Computed values

RPBE//r2SCAN+rVV10 predicts that H2 adsorbed on TiN(111), with a full layer of O in the places of the next N, and H on one O in three, carrying the product of O-H* + Mo(NMe2)4 → O-Mo(NMe2)3* + HNMe2 (in-plane cell area 0.93 nm²) (remark: not checked against measurements; the precursor's own reaction is doubtful) has a molecular adsorption energy (negative if bound) of 0.03 eV.
optB88-vdW//r2SCAN+rVV10 predicts that bis(acetylacetonato)dioxomolybdenum adsorbed on a full inhibitor layer of aniline (bound by aniline → C6H6N* + ½ H2; 2.7 per nm²), less one molecule per cell, on clean W(110) (in-plane cell area 1.48 nm²) (remark: not checked against measurements) has a molecular adsorption energy (negative if bound) of -4.53 eV.
rev-vdW-DF2//r2SCAN+rVV10 gives RuO4 adsorbed on alpha-cristobalite SiO2(101) with 4.9 surface OCH3 sites/nm² (in-plane cell area 1.63 nm²) (remark: not checked against measurements) a molecular adsorption energy (negative if bound) of -0.35 eV.
HSE06-D3(BJ)//r2SCAN+rVV10 predicts that MoOCl4 adsorbed on monoclinic HfO2(001) after amination to coverages of 3.8 nm⁻² bridging NH2 and 3.8 nm⁻² bridging OH (in-plane cell area 1.06 nm²) (remark: not checked against measurements; the slab has a lower form) has a molecular adsorption energy (negative if bound) of -1.54 eV.